We ran hybrid DFT (HSE06) on a Bi-on-Ge substitution in Ge1 Mg2 O4 (Fd-3m) (on 1 of 8 sublattice sites) and found that its calculated maximum gap around the Fermi energy is 1.919 eV, its calculated E_LUMO − E_HOMO is 1.415 eV, its total spin magnetic moment of the cell is 1 μB and its largest local magnetic moment (spin contribution) is 0.174 μB. As measured, Ge1 Mg2 O4 (spinel, Fd-3m) has an optical gap of 5.1 eV (film, spectroscopic ellipsometry).
We ran DFT (r2SCAN) on RuCoAl (F-43m) and found that its length of lattice vector a is 5.717 angstrom.
When neutral Rb on the Cs site (site 2 of 2) in Cs2 I4 In1 Rb1 (P2/m) (32-atom cell, chemical potentials of the pure elements) is calculated with r2SCAN+SOC (remark: doubtful: it includes the strain energy of another functional's geometry), the ΔEf is 0.1 eV.
When a Cu1 Pt5 W4(101) slab (P4/mmm) (10.8 Å slab) is calculated with DFT (LDA), the electronic DOS in a window of about ±0.2 eV centered on the Fermi energy is 0.759 states/eV per atom.
When a neutral Y vacancy in La2YPt2 (P4/mbm) (30-atom cell) is calculated with DFT (PBEsol), the electronic DOS in a window of about ±0.4 eV centered on the Fermi energy is 0.887 states/eV per atom.
When Ge1 Pt1 Si1 Zr2 (C2/m) is calculated with DFT (PBEsol), the electronic DOS in a window of about ±0.4 eV centered on the Fermi energy is 0.468 states/eV per atom, the GH is 77.59 GPa, the Hill-averaged Young's modulus is 201.8 GPa, the maximum phonon frequency at Γ (simulation cell) is 439.5 cm-1, the Poisson's ratio (Voigt–Reuss–Hill average) is 0.300 and the longitudinal wave velocity of the polycrystalline aggregate is 5.413 km s⁻¹.
We ran vdW-DF-C09 on a neutral Al self-interstitial in Al1 La2 O6 Sc1 (R3) (periodic cell with 30 atoms) (remark: doubtful) and found that its total spin magnetic moment of the cell is 0.151 μB and its largest local magnetic moment (spin contribution) is 0.053 μB.
When a neutral Se self-interstitial in Pd1 Rb2 Se2 (Immm) (periodic cell with 35 atoms) is calculated with hybrid DFT (HSE06), the calculated maximum gap around the Fermi energy is 1.933 eV and the calculated E_LUMO − E_HOMO is 1.933 eV.
We ran DFT (r2SCAN) on Ge3 Mg8 O16 Si1 (Pm) and found that its conduction-band effective mass is 0.42 mₑ.
We ran DFT (r2SCAN) on Al1 Co1 Ni1 Ti1 (F-43m) and found that its length of lattice vector a is 5.812 angstrom.
When VSCl (C2/m) is calculated with DFT (r2SCAN), the electronic DOS in a window of about ±0.2 eV centered on the Fermi energy is 0.536 states/eV per atom.
We ran DFT (PBEsol) on a Cd-on-Pd substitution (next to 6 Al and 7 Pd) in Al3 Pd5 (Pbam) (on 1 of 20 sublattice sites) and found that its electronic DOS in a window of about ±0.4 eV centered on the Fermi energy is 0.346 states/eV per atom.
When Al2 In2 N3 P1 (P3m1) is calculated with r2SCAN-L, the electronic DOS in a window of about ±0.2 eV centered on the Fermi energy is 0.142 states/eV per atom.
When a neutral In vacancy in InGa3As4 (P3m1) (32-atom cell, from the pure elements) is calculated with hybrid DFT (HSE06) (remark: doubtful: it includes the strain energy of another functional's geometry), the ΔEf is 3.5 eV.
We ran DFT (r2SCAN) on Cu1 Mg1 Se4 Zn2 (I-42m) and found that its formation energy per atom is -0.8 eV atom⁻¹.
When ZrTi2V3C6 (P-1) is calculated with MGGAC, the electronic DOS in a window of about ±0.4 eV centered on the Fermi energy is 0.389 states/eV per atom.